Formula & Space group & System & Theory & Remark & Near-Fermi-level density of states (DOS, window half-width ≈ 0.4 eV) [states/eV per atom] \\
\hline
TaWMo$_3$N$_5$ & No. 156 & neutral N vacancy (site 3 of 5), 40-atom cell & r2SCAN & - & 0.467 \\
Zr5Sn3Si & P63/mcm & - & LDA & - & 0.605 \\
Ga$_7$AlN$_5$As$_3$ & No. 1 & C substitutional on N (site 3 of 5), 1 in 10 & PBEsol & doubtful: it relaxed to a cell whose proportions differ from the given one's by over 8% & 0.088 \\
Ca$_2$Zn$_2$In & No. 127 & neutral Ca vacancy, 30-atom cell & SG4 & - & 0.581 \\
TiAl3-type Pd$_3$In & - & - & optB86b-vdW & - & 0.572 \\
BaCa$_2$Mg & No. 123 & - & WC & - & 1.165 \\
Ru$_2$PtAg & No. 8 & neutral Ru-on-Pt antisite defect, 36-atom cell & PBEsol & - & 0.884 \\
CaIrAl$_4$Si$_2$ & No. 123 & Mg substitutional on Ca, 1 in 4 & HSE06 & - & 0.169 \\